Computed values

At the r²SCAN+rVV10 level, ZrO2:Ge (Pca2₁, Ge on 6.25% of cation sites) (single-domain (111) epitaxial film at -1% in-plane biaxial strain, single Zr30Ge2O64 SQS, 1 ∥ long axis, 3 ∥ polarization defined relative to the fluorite phase) shows an electronic (clamped-ion) part of the piezoelectric coefficient e33 of 0.60 C m⁻², an internal-strain contribution to the piezoelectric constant e33 of -2.85 C m⁻² and a clamped-ion elastic stiffness constant c33 of 445 GPa.
According to r²SCAN+rVV10, Pca2₁ HfO2:N (9.38% anion-site substitution, 4.69% of O sites vacant for charge compensation) (σ = 0, Hf32O55N6 simulation cell, monodomain, direction 1 = longest axis, direction 3 = +P defined from the fluorite structure) has an electronic (clamped-ion) part of the piezoelectric coefficient e33 of 0.51 C m⁻², an internal-strain contribution to the piezoelectric constant e33 of -0.70 C m⁻² and a clamped-ion elastic stiffness constant c33 of 472 GPa.
According to r²SCAN+rVV10, Mg/Hf co-substituted wurtzite AlN with cation-site fractions of 16.7% Mg and 16.7% Hf ((0001)-oriented film at +2% biaxial strain, single Al32Mg8Hf8N48 special quasirandom structure, monodomain) has an electronic (clamped-ion) part of the piezoelectric coefficient e33 of -0.31 C m⁻², an internal-strain contribution to the piezoelectric constant e33 of 3.41 C m⁻² and a clamped-ion elastic stiffness constant c33 of 367 GPa.
At the r²SCAN+rVV10 level, HfO2:Si (Pca2₁, Si on 6.25% of cation sites) (single-domain (001) epitaxial film at +1% in-plane biaxial strain, single Hf30Si2O64 SQS, 1 ∥ long axis, 3 ∥ polarization defined relative to the fluorite phase) (remark: the polar phase is strongly distorted) shows an electronic (clamped-ion) part of the piezoelectric coefficient e33 of 0.47 C m⁻², an internal-strain contribution to the piezoelectric constant e33 of -2.35 C m⁻² and a clamped-ion elastic stiffness constant c33 of 460 GPa.
At the r²SCAN+rVV10 level, w-AlN:Sc with Sc at 41.7% of cation sites ((0001)-oriented film at -3% biaxial strain, single Al28Sc20N48 special quasirandom structure, monodomain) shows an electronic (clamped-ion) part of the piezoelectric coefficient e33 of -0.73 C m⁻², an internal-strain contribution to the piezoelectric constant e33 of 2.36 C m⁻² and a clamped-ion elastic stiffness constant c33 of 380 GPa.
At the r²SCAN+rVV10 level, polar orthorhombic HfO2 (space group 29) with cation-site In at 6.25% and compensating O vacancies on 1.56% of the O sublattice (single-domain (111) epitaxial film at +2% in-plane biaxial strain, single Hf30In2O63 SQS, 1 ∥ long axis, 3 ∥ polarization defined relative to the fluorite phase) shows an electronic (clamped-ion) part of the piezoelectric coefficient e33 of 0.56 C m⁻², an internal-strain contribution to the piezoelectric constant e33 of -1.86 C m⁻² and a clamped-ion elastic stiffness constant c33 of 432 GPa.
At the r²SCAN+rVV10 level, Ca/Hf co-substituted wurtzite GaN with cation-site fractions of 16.7% Ca and 16.7% Hf ((0001)-oriented film at +2% biaxial strain, single Ga32Ca8Hf8N48 special quasirandom structure, monodomain) shows an electronic (clamped-ion) part of the piezoelectric coefficient e33 of -0.69 C m⁻², an internal-strain contribution to the piezoelectric constant e33 of 2.59 C m⁻² and a clamped-ion elastic stiffness constant c33 of 339 GPa.
At the r²SCAN+rVV10 level, w-AlN:Sc with Sc at 20.8% of cation sites (zero external stress, random alloy modelled by one Al38Sc10N48 SQS, no domain walls) shows an electronic (clamped-ion) part of the piezoelectric coefficient e33 of -0.50 C m⁻², an internal-strain contribution to the piezoelectric constant e33 of 2.56 C m⁻² and a clamped-ion elastic stiffness constant c33 of 402 GPa.
At the r²SCAN+rVV10 level, w-Al0.75Sc0.25N:Gd with Gd at 4.17% of cation sites (zero external stress, random alloy modelled by one Al34Sc12Gd2N48 SQS, no domain walls) shows an electronic (clamped-ion) part of the piezoelectric coefficient e33 of -0.52 C m⁻², an internal-strain contribution to the piezoelectric constant e33 of 2.70 C m⁻² and a clamped-ion elastic stiffness constant c33 of 378 GPa.
According to r²SCAN+rVV10, wurtzite AlN with Mg on 12.5% of the cation sites and Sn on 12.5% of the cation sites (stress-free, one quasi-random Al36Mg6Sn6N48 cell, single domain) has an electronic (clamped-ion) part of the piezoelectric coefficient e33 of -0.41 C m⁻², an internal-strain contribution to the piezoelectric constant e33 of 2.04 C m⁻² and a clamped-ion elastic stiffness constant c33 of 429 GPa.
According to r²SCAN+rVV10, P-doped wurtzite Al0.67Sc0.33N (4.17% anion substitution) (zero external stress, random alloy modelled by one Al32Sc16P2N46 SQS, no domain walls) has an electronic (clamped-ion) part of the piezoelectric coefficient e33 of -0.53 C m⁻², an internal-strain contribution to the piezoelectric constant e33 of 2.66 C m⁻² and a clamped-ion elastic stiffness constant c33 of 366 GPa.
At the r²SCAN+rVV10 level, orthorhombic Pca2_1 HfO2:Ce with Ce on 6.25% of cation sites and the dopants put into adjacent cation planes in turn, the planes normal to the polar phase's c axis (σ = 0, Hf30Ce2O64 simulation cell, monodomain, direction 1 = longest axis, direction 3 = +P defined from the fluorite structure) shows an electronic (clamped-ion) part of the piezoelectric coefficient e33 of 0.62 C m⁻², an internal-strain contribution to the piezoelectric constant e33 of -2.16 C m⁻² and a clamped-ion elastic stiffness constant c33 of 444 GPa.
According to r²SCAN+rVV10, w-Al0.75Sc0.25N:B with B at 12.5% of cation sites (zero external stress, random alloy modelled by one Al30Sc12B6N48 SQS, no domain walls) has an electronic (clamped-ion) part of the piezoelectric coefficient e33 of -0.49 C m⁻², an internal-strain contribution to the piezoelectric constant e33 of 3.26 C m⁻² and a clamped-ion elastic stiffness constant c33 of 420 GPa.
At the r²SCAN+rVV10 level, w-GaN:La with La at 4.17% of cation sites (zero external stress, random alloy modelled by one Ga46La2N48 SQS, no domain walls) shows an electronic (clamped-ion) part of the piezoelectric coefficient e33 of -0.90 C m⁻², an internal-strain contribution to the piezoelectric constant e33 of 1.75 C m⁻² and a clamped-ion elastic stiffness constant c33 of 438 GPa.
According to r²SCAN+rVV10, polar orthorhombic (Pca21) Hf0.5Zr0.5O2 with Be on 3.12% of the cation sites and compensating vacancies on 1.56% of the O sites ((001) film at 0% biaxial strain, one quasi-random Zr16Hf15BeO63 cell, single domain, axis 1 the long one and 3 along the polarization as counted from fluorite) has an electronic (clamped-ion) part of the piezoelectric coefficient e33 of 0.59 C m⁻², an internal-strain contribution to the piezoelectric constant e33 of -1.95 C m⁻² and a clamped-ion elastic stiffness constant c33 of 431 GPa.
At the r²SCAN+rVV10 level, wurtzite ZnO with Li on 16.7% of the cation sites and Sc on 16.7% of the cation sites (stress-free, one quasi-random Zn32Li8Sc8O48 cell, single domain) shows an electronic (clamped-ion) part of the piezoelectric coefficient e33 of -0.46 C m⁻², an internal-strain contribution to the piezoelectric constant e33 of 2.75 C m⁻² and a clamped-ion elastic stiffness constant c33 of 266 GPa.
At the r²SCAN+rVV10 level, polar orthorhombic (Pca21) HfO2 with Y on 6.25% of the cation sites and compensating vacancies on 1.56% of the O sites ((111) film at 0% biaxial strain, one quasi-random Hf30Y2O63 cell, single domain, axis 1 the long one and 3 along the polarization as counted from fluorite) shows an electronic (clamped-ion) part of the piezoelectric coefficient e33 of 0.58 C m⁻², an internal-strain contribution to the piezoelectric constant e33 of -1.86 C m⁻² and a clamped-ion elastic stiffness constant c33 of 443 GPa.
According to r²SCAN+rVV10, orthorhombic Pca2₁ HfO2 (coherently strained (101) film, 0% biaxial, single ferroelectric domain, 1-axis long, 3-axis parallel to the fluorite-referenced polarization) has an electronic (clamped-ion) part of the piezoelectric coefficient e33 of 0.62 C m⁻², an internal-strain contribution to the piezoelectric constant e33 of -2.02 C m⁻² and a clamped-ion elastic stiffness constant c33 of 455 GPa.
According to r²SCAN+rVV10, w-Al0.75Sc0.25N:(Si,C) with Si substituting 8.33% of cations and C substituting 8.33% of anions (zero external stress, random alloy modelled by one Al32Sc12Si4C4N44 SQS, no domain walls) has an electronic (clamped-ion) part of the piezoelectric coefficient e33 of -0.49 C m⁻², an internal-strain contribution to the piezoelectric constant e33 of 2.91 C m⁻² and a clamped-ion elastic stiffness constant c33 of 395 GPa.
At the r²SCAN+rVV10 level, polar orthorhombic (Pca2_1) ZrO2, Gd on 6.25% of cation sites, Si on 3.12% of cation sites, compensating O vacancies on 1.56% of O sites (0 GPa, Zr29Gd2SiO63 quasirandom supercell, single configuration, single domain, 1-axis on the long axis, 3-axis on the polarization vector as defined from cubic fluorite) (remark: functionals disagree widely) shows an electronic (clamped-ion) part of the piezoelectric coefficient e33 of 0.59 C m⁻² and an internal-strain contribution to the piezoelectric constant e33 of -1.38 C m⁻².
At the r²SCAN+rVV10 level, polar orthorhombic ZrO2 (space group 29) with cation-site Nd at 6.25% and compensating O vacancies on 1.56% of the O sublattice (single-domain (111) epitaxial film at 0% in-plane biaxial strain, single Zr30Nd2O63 SQS, 1 ∥ long axis, 3 ∥ polarization defined relative to the fluorite phase) shows an electronic (clamped-ion) part of the piezoelectric coefficient e33 of 0.61 C m⁻², an internal-strain contribution to the piezoelectric constant e33 of -2.28 C m⁻² and a clamped-ion elastic stiffness constant c33 of 411 GPa.
According to r²SCAN+rVV10, wurtzite AlN with O on 6.25% of the anion sites and compensating vacancies on 2.08% of the cation sites ((0001) film at -2% biaxial strain, Al47N45O3 cell, single domain) has an electronic (clamped-ion) part of the piezoelectric coefficient e33 of -0.51 C m⁻², an internal-strain contribution to the piezoelectric constant e33 of 1.66 C m⁻² and a clamped-ion elastic stiffness constant c33 of 504 GPa.
At the r²SCAN+rVV10 level, w-Al0.67Sc0.33N:Y with Y at 8.33% of cation sites ((0001)-oriented film at +1% biaxial strain, single Al28Sc16Y4N48 special quasirandom structure, monodomain) shows an electronic (clamped-ion) part of the piezoelectric coefficient e33 of -0.42 C m⁻², an internal-strain contribution to the piezoelectric constant e33 of 3.36 C m⁻² and a clamped-ion elastic stiffness constant c33 of 335 GPa.
At the r²SCAN+rVV10 level, polar orthorhombic ZrO2 (space group 29) with cation-site Mg at 3.12% and compensating O vacancies on 1.56% of the O sublattice (single-domain (001) epitaxial film at -3% in-plane biaxial strain, single Zr31MgO63 SQS, 1 ∥ long axis, 3 ∥ polarization defined relative to the fluorite phase) (remark: functionals disagree widely) shows an electronic (clamped-ion) part of the piezoelectric coefficient e33 of 0.67 C m⁻² and an internal-strain contribution to the piezoelectric constant e33 of -0.95 C m⁻².
At the r²SCAN+rVV10 level, wurtzite AlN with Mg on 16.7% of the cation sites and Ta on 8.33% of the cation sites ((0001) film at +3% biaxial strain, one quasi-random Al36Mg8Ta4N48 cell, single domain) shows an electronic (clamped-ion) part of the piezoelectric coefficient e33 of -0.27 C m⁻², an internal-strain contribution to the piezoelectric constant e33 of 3.00 C m⁻² and a clamped-ion elastic stiffness constant c33 of 375 GPa.
According to r²SCAN+rVV10, polar orthorhombic (Pca21) ZrO2 with Lu on 6.25% of the cation sites and Ta on 6.25% of the cation sites (stress-free, one quasi-random Zr28Lu2Ta2O64 cell, single domain, axis 1 the long one and 3 along the polarization as counted from fluorite) has an electronic (clamped-ion) part of the piezoelectric coefficient e33 of 0.66 C m⁻², an internal-strain contribution to the piezoelectric constant e33 of -2.29 C m⁻² and a clamped-ion elastic stiffness constant c33 of 424 GPa.
According to r²SCAN+rVV10, w-Al0.67Sc0.33N:(Ti,C) with Ti substituting 2.08% of cations and C substituting 2.08% of anions (zero external stress, random alloy modelled by one Al31Sc16TiCN47 SQS, no domain walls) has an electronic (clamped-ion) part of the piezoelectric coefficient e33 of -0.50 C m⁻², an internal-strain contribution to the piezoelectric constant e33 of 3.13 C m⁻² and a clamped-ion elastic stiffness constant c33 of 358 GPa.
At the r²SCAN+rVV10 level, Nb-doped polar orthorhombic (Pca2_1) Hf0.5Zr0.5O2 with Nb on 12.5% of the cation sites and compensating vacancies on 3.12% of the cation sites (0 GPa, Zr14Hf13Nb4O64 quasirandom supercell, single configuration, single domain, 1-axis on the long axis, 3-axis on the polarization vector as defined from cubic fluorite) shows an electronic (clamped-ion) part of the piezoelectric coefficient e33 of 0.62 C m⁻², an internal-strain contribution to the piezoelectric constant e33 of -2.54 C m⁻² and a clamped-ion elastic stiffness constant c33 of 431 GPa.
At the r²SCAN+rVV10 level, w-AlN ((0001) film, equibiaxial in-plane strain +3%, uniformly polarized single domain) shows an electronic (clamped-ion) part of the piezoelectric coefficient e33 of -0.27 C m⁻², an internal-strain contribution to the piezoelectric constant e33 of 2.40 C m⁻² and a clamped-ion elastic stiffness constant c33 of 414 GPa.
At the r²SCAN+rVV10 level, polar orthorhombic HfO2 (space group 29) with cation-site Mg at 3.12% and compensating O vacancies on 1.56% of the O sublattice (single-domain (001) epitaxial film at +2% in-plane biaxial strain, single Hf31MgO63 SQS, 1 ∥ long axis, 3 ∥ polarization defined relative to the fluorite phase) shows an electronic (clamped-ion) part of the piezoelectric coefficient e33 of 0.54 C m⁻², an internal-strain contribution to the piezoelectric constant e33 of -2.45 C m⁻² and a clamped-ion elastic stiffness constant c33 of 428 GPa.
At the r²SCAN+rVV10 level, wurtzite-structure GaN alloyed with Sc at 33.3% cation-site occupancy, Sc atoms filling entire columns along c (relaxed lattice, Ga32Sc16N48 simulation cell, single ferroelectric domain) shows an electronic (clamped-ion) part of the piezoelectric coefficient e33 of -0.86 C m⁻², an internal-strain contribution to the piezoelectric constant e33 of 2.45 C m⁻² and a clamped-ion elastic stiffness constant c33 of 359 GPa.
According to r²SCAN+rVV10, polar orthorhombic Hf0.5Zr0.5O2 (space group 29) with cation-site Sc at 6.25% and compensating O vacancies on 1.56% of the O sublattice (0 GPa, Hf15Zr15Sc2O63 quasirandom supercell, single configuration, single domain, 1-axis on the long axis, 3-axis on the polarization vector as defined from cubic fluorite) has an electronic (clamped-ion) part of the piezoelectric coefficient e33 of 0.60 C m⁻², an internal-strain contribution to the piezoelectric constant e33 of -1.92 C m⁻² and a clamped-ion elastic stiffness constant c33 of 435 GPa.